Formula, Space group, Functional, Result
C14H5AsO5S2W, P-1, r²SCAN+rVV10, "electrons per atom (filled shells, As 4s) 1.4; band centre from the valence band top (filled shells, As 4s) -11.28 eV; electrons per atom (filled shells, As 4p) 2.9; band centre from the valence band top (filled shells, As 4p) -3.83 eV; electrons per atom (filled shells, O 2p) 4.4; band centre from the valence band top (filled shells, O 2p) -7.10 eV"
AsCu₇, Fm3̄m, DFT (r2SCAN), interband ε2 (3 eV) 7.5; interband ε2 (5 eV) 6.2
CeBi2NpO8, P-1, DFT (r2SCAN), electron effective mass 7.80 electron masses
MgCu2-type Al₂Sr, -, DFT (r2SCAN), unscreened plasma energy of free electrons 5.35 eV; lowest plasmon 12.53 eV; plasmonic quality −ε1/ε2 at 633 nm 0.49; sunlight absorbed by an opaque piece 35 %; daylight through a 10 nm film 30 %; mean interband ε2 from 800 to 2500 nm 34